With optB88-vdW//rev-vdW-DF2, we obtain for the bond-breaking step MoBr2* → MoBr* + Br* on boron-precovered molybdenum (110), 23.2 B nm⁻² (in-plane cell area 1.12 nm²) (remark: the same calculation in rev-vdW-DF2 missed its lab check on clean surfaces' barriers; no saddle, as the path falls straight to the products) an energy of the highest point on the proposed path relative to the adsorbed reactant of 0.00 eV and a ΔE from the separately adsorbed products to the top of the proposed path of 0.40 eV.
With optB88-vdW//rev-vdW-DF2, we obtain for SiHF3* dissociation to SiF3* + H* at the (0001) surface of ruthenium (remark: the same calculation in rev-vdW-DF2 missed its lab check; it probably has a faster way to split; no saddle was found on the path) an energy of the highest point on the proposed path relative to the adsorbed reactant of 0.11 eV and an energy of the highest point on the proposed path relative to the gas-phase reactant of -0.18 eV.